DFT results

Pt(111) with adsorbed CCHCHCHC by rev-vdW-DF2 → net QTAIM charge on the adsorbate -0.26 e, ΔΦ upon adsorption (1 adsorbate per 1.29 nm²) -0.76 eV, highest-frequency harmonic mode of the adsorbate 3090 cm^-1
clean Cu(111), reaction Ru(EtCp)2 → C14H17Ru* + H* (by C-H scission; Ru(EtCp)2 = bis(ethylcyclopentadienyl)ruthenium) at a full inhibitor layer of pyrrole (bound by pyrrole → C4H4N* + ½ H2; 4.0 per nm²), slab cell with a surface area of 1.48 nm² by r2SCAN+rVV10 → d_TS(C–H), reacting atoms 2.03 Å, d_TS(H–Cu), reacting atoms 1.74 Å, d_TS(C–Cu), reacting atoms 3.36 Å
F_O in amorphous In-Ga-Zn-O (In:Ga:Zn = 2:3:1), charge -1, as a fluoride ion, with two electrons trapped near it, with F bonded to Ga at 1.89 Å, In at 2.30 Å, Ga at 2.35 Å by DFT-r2SCAN (remark: a learned potential made the glass; in a larger cell the conduction band may take its electrons) → largest harmonic vibrational wavenumber with only the defect atoms free to move 434 cm^-1, Bader partial charge on that fluorine -0.79 e
In2O3 in the amorphous state, In atom (bonded to 6 O; 3.24 Å from the defect) at interstitial H (charge -1; as a hydroxyl; nearest metals In at 2.7 Å, In at 2.8 Å, In at 2.9 Å, In at 3.0 Å and In at 3.1 Å) by DFT-r2SCAN (remark: not checked against measurements; a learned potential made the glass; it may ionize in a larger cell; metals trap two of the electrons, and in HSE06 such forms are almost never as stable as charge +1; without the cell's charged background, about 0.2 eV higher per unit of positive charge; with the core hole its sign may differ) → In 1s XPS binding energy shift (initial-state approximation) referenced to the mean of all In sites in the defect-free film -0.22 eV, initial-state contribution to the In 1s binding energy shift, referenced to the same atom with no defect present 0.06 eV
clean W(110), reaction MoO2(acac)2 → C10H13MoO6* + H* (by C-H scission; MoO2(acac)2 = bis(acetylacetonato)dioxomolybdenum), slab cell with a surface area of 1.48 nm² by rev-vdW-DF2//r2SCAN+rVV10 (remark: not checked against measurements; other bonds change too) → reaction energy from the separated reactants to the adsorbed products -6.38 eV
near-interface oxygen vacancy in a-SiO2/a-InGaZnO4, structural model 2, 1.8 Å into the amorphous SiO2 from interface 1, total charge 0, reaction: among the atoms of Si-Si + H2S, a step that breaks In-O, In-O, In-O, Zn-O, O-H, Si-S and S-H and forms Ga-O, In-O, In-O, In-O, In-O, In-S, Zn-S, Zn-O, O-H, Si-S and Si-H by HISS (remark: one path at one site in one model; may include a change elsewhere in the stack; not checked against measurements) → FS energy referenced to the separated reactants, neutral site and gas-phase H2S -3.40 eV
the gas-phase ion-pair formation e⁻ + IrCp(NH3) → IrCp⁻ + NH3⁺ + e⁻ by r2SCAN-D4//ωB97X-D3(BJ) (remark: not checked against measurements) → thermochemical threshold at 0 K 10.33 eV
scission of surface-bound Ti(CH3)2 into surface-bound Ti(CH3) and CH3 on the N/Ti termination of TiN(100) by optB88-vdW//rev-vdW-DF2 (remark: the same calculation in rev-vdW-DF2 missed its lab check) → intrinsic activation energy of the surface step, from the adsorbed reactant 1.53 eV
aqueous cleavage of the Si-O bond of Si(OH)3-OH by NH2OH (by its O), associative pathway, 3 additional explicit waters, etchant concentration 1 mol/L by ωB97M-V/SMD//B3LYP-D4 (remark: this method missed its lab check) → free energy of the pre-reaction complex with respect to the isolated reactants at 25 °C 22.6 kJ/mol, first transition-state free energy referenced to the reactants at infinite separation (silicon–oxygen bond formation, 25 °C) 49.3 kJ/mol, Gibbs free energy of the first intermediate (adduct) relative to the separated reactants at 25 °C 38.9 kJ/mol, G(TS2) − G(separated reactants) for H transfer at 25 °C 75.1 kJ/mol, Gibbs free energy change from the separated reactants to the second intermediate, an adduct, at 25 °C 69.7 kJ/mol, Gibbs free energy of the product complex relative to the separated reactants at 25 °C 26.2 kJ/mol
fluorinated anatase TiO2(101), with 5.2 terminal F and 5.2 bridging F per nm², etch step *TiF2 + *O + HF(g) + HF(g) → *TiF2-F + *O-H + HF(g) (HF splitting its H-F bond over TiF2 and O, with a second HF as the proton's relay), 1.16 nm² cell by r2SCAN+rVV10 → length of the newly formed Ti–F bond in the product 1.77 Å, length of the newly formed O–H bond in the product 0.98 Å
an O vacancy in a stack of amorphous Al2O3 between TiN(001) electrodes, 7.1 Å from the electrode's outer plane at interface 1, in the amorphous Al2O3, at a site bonded to 3 Al, 8.6×10¹³ per cm² by DFT-r2SCAN (remark: one site in one model; another charge is nearly as low) → charge state of the defect when the electrode sets the Fermi level 0.00 e, Bader charge transfer from defect to electrode, in electrons gained by the electrode -0.09, nearest Al-Al distance spanning the vacancy 3.32 Å
amorphous InGaZnO4 (cooled at 3 K/ps), O atom (bonded to 1 In, 1 Ga and 1 Zn; 3.68 Å from the defect) at an O vacancy (charge +2; the missing O was bonded to 1 In, 1 Ga and 2 Zn; nearest metals Zn at 1.8 Å, Zn at 1.8 Å, Ga at 2.7 Å, In at 3.0 Å and Zn at 3.0 Å) by DFT-r2SCAN (remark: not checked against measurements; a learned potential made the glass; includes a lasting rearrangement of the glass; without the cell's charged background, about 0.2 eV higher per unit of positive charge; with the core hole its sign may differ) → O 1s XPS binding energy shift (initial-state approximation) referenced to the mean of all O sites in the defect-free film -0.45 eV, initial-state contribution to the O 1s binding energy shift, referenced to the same atom with no defect present 0.07 eV
gas-phase reaction Hf(CH3)2Cp2 + SiH(OSiH3)3 → Hf(Si(OSiH3)3)(CH3)Cp2 + CH4, second reactant: a molecular model of a hydride; surface modeled: silica by r2SCAN-D4//ωB97X-D3(BJ) (remark: not checked against measurements) → molar reaction enthalpy Δ_rH at T = 298 K -31.5 kJ/mol
N on O's site in amorphous In-Ga-Zn oxide (In:Ga:Zn = 5:1:6), at an O site originally bonded to Zn at 2.02 Å, In at 2.14 Å, Zn at 2.24 Å, In at 2.36 Å, Fermi level at the conduction band minimum, against ½N2 and ½O2 by HISS (remark: a learned potential made the glass; not checked against measurements, and a related check on crystals missed; a single hole may be bound too weakly; one site in one model) → ΔE_f (charge 0) 4.79 eV
α-cristobalite SiO2(101) with 4.9 single silanols per nm², band of the antisymmetric deformation of CH3 bonded to N (the higher in wavenumber of 2 such; 3 modes per cell) at the reacting site after the step O-Hf(C5H5)(NMe2)2* → O-HfH(C5H5)(NMe2)* + MeN=CH2 (earlier: HfCp(NMe2)3 binds at O-H and loses NMe2 as HNMe2), 1.6 nm² cell by r2SCAN+rVV10 (remark: such values missed their lab check in r2SCAN+rVV10; the product may have lower forms) → harmonic wavenumber of the lowest mode in the band 1476 cm^-1, harmonic wavenumber of the highest mode in the band 1508 cm^-1
gas-phase dissociation GeCl4(NMe3) → GeCl4 + NMe3 by B2GP-PLYP-D3(BJ)//ωB97X-D3(BJ) (remark: not checked against measurements) → dissociation energy at 0 K 0.30 eV